Simulation summary

crystal & space group & case & measured & theory & result \\
\hline
Ga$_2$STe$_2$ (100) surface & Imm2, No. 44 & 12.3 Å thick film & - & r2SCAN & surface energy 0.35 J/m2 \\
Ni3Al & P63/mmc & - & Ni3Al (Pm-3m): density = 7.5 g/cm³ & PBEsol & lattice constant a 5.005 Å; lattice constant c 4.025 Å; density 7.724 g/cm³; mean distance to the nearest neighbour 2.472 Å; shortest distance between two atoms 2.466 Å \\